Simulation summary

| Crystal | Space group | Functional | max. Γ phonon freq. (computed cell) [cm-1] | Enthalpy of mixing ΔH_mix from the F-43m end members InP and InAs [meV/atom] |
|---|---|---|---|---|
| In4AsP3 | P-43m | MACE-MPA-0 (machine-learned potential) | 305.6 | 0.392 |